Calculated properties

With B3LYP-D4/C-PCM with no outer waters, we obtain for the [Ru(C$_{2}$H$_{3}$N)(H$_{2}$O)$_{5}$]3+ cation in aqueous media (octahedral, doublet, ligand bound by 1 N; ligand, in any protonation state: acetonitrile) a Ru-N(ligand) coordination bond length of 1.992 Å, a d$_{min}$(Ru–OH2) of 2.025 Å and a Ru–H2O bond length (max) of 2.099 Å.